| formula | space group | functional | result |
|---|---|---|---|
| GaMgLa | Pnma, no. 62 | DFT-r2SCAN | real part ε1 of the complex permittivity for 633 nm light 1.1; Im(ε) at 633 nm 30 |
| FePS | Pmn2_1, no. 31 | DFT-r2SCAN | bulk modulus K 148 GPa |
| NpCo2Br8 | C2/m, no. 12 | r2SCAN+U+rVV10 shifted to the HSE06 gap | index of refraction along b at a wavelength of 589 nm 2.14; refractive index at 589 nm in a direction 45° from the a axis 2.32; refractive index at 589 nm at 42° to the c axis 2.45 |
| Sn2AuPdSr | I-4m2, no. 119 | DFT-r2SCAN | dNN(Au–Sn) 2.70 Å; dNN(Pd–Sn) 2.70 Å; dNN(Sr–Pd) 3.63 Å |
| KCu4As2 | R-3m | DFT-r2SCAN | magnitude of CQ(As) 39.7 MHz; frequency of the uppermost As NQR line 19.9 MHz |
| PoSeS | P2_1/m, no. 11 | r2SCAN+rVV10 | me* 0.16 mₑ |
| SnGa5In8 | I-4, no. 82 | DFT-r2SCAN | average partial charge on indium by Bader partitioning 0.14 e; average partial charge on gallium by Bader partitioning -0.20 e; average partial charge on tin by Bader partitioning -0.16 e |
| SeF | P1, no. 1 | r2SCAN+rVV10 | distance to the convex hull 96 meV atom⁻¹; crystal binding energy relative to isolated atoms 2.84 eV atom⁻¹; ρ 4.38 g/cm3 |
| C7H9NO4S | P-1, no. 2 | r2SCAN+rVV10 | 45 component of the elastic stiffness tensor in Voigt notation 1.1 GPa; 46 component of the elastic stiffness tensor in Voigt notation 0.2 GPa; 56 component of the elastic stiffness tensor in Voigt notation -0.5 GPa |
| Sr2CuAu4Al3 | P-4m2 | DFT-r2SCAN | reflectance at a wavelength of 450 nm 62 %; reflectance at a wavelength of 550 nm 71 %; reflectance at a wavelength of 633 nm 73 %; reflectance at a wavelength of 650 nm 73 % |
| Na2TlRuCl8 | P2/m | r2SCAN+rVV10 shifted to the HSE06 gap | refractive index at 589 nm in a direction 37° from the a axis 1.95; refractive index at 589 nm at 39° to the c axis 2.25; index of refraction along b at a wavelength of 589 nm 2.59 |
| CmTeCl | P4/nmm | r2SCAN+rVV10 | heat of formation -2.05 eV atom⁻¹ |
| orthorhombic CrErO3 | - | r2SCAN+U | bulk modulus K 214 GPa |
| Ga6Ni5Co | Immm, no. 71 | DFT-r2SCAN | D(EF) 0.37 per eV per atom |
| FrPaB2O6 | Pmn21 | r2SCAN shifted to the HSE06 gap + spin-orbit coupling | photon energy at which the direct absorption coefficient reaches 1 μm⁻¹ 5.26 eV; calculated onset energy in excess of the band gap Eg 0.40 eV; photon energy at which the direct absorption coefficient reaches 10 μm⁻¹ 5.98 eV; direct absorption coefficient at 589 nm 0.00 per μm; ideal solar conversion efficiency of a 0.5 micron thick PV cell without phonon-assisted absorption 0.0 % |
| CuMoTi2 | P4/mmm, no. 123 | DFT-r2SCAN | interband contribution to ε2 at 0.5 eV 79; interband contribution to ε2 at 0.75 eV 51; interband contribution to ε2 at 1 eV 27; interband contribution to ε2 at 1.25 eV 22; interband contribution to ε2 at 1.5 eV 21; interband contribution to ε2 at 2 eV 27 |